First-principles data

GaN (wurtzite), Sr content 4.17% and Ti content 4.17% of cation sites, zero external stress, random alloy modelled by one Ga44Sr2Ti2N48 SQS by PBEsol (remark: not checked against measurements) => √(C33^D/ρ) 7.54 km s⁻¹
w-GaN:Lu with Lu at 16.7% of cation sites, zero external stress, random alloy modelled by one Ga40Lu8N48 SQS by LDA (remark: not checked against measurements) => √(C33^D/ρ) 6.63 km s⁻¹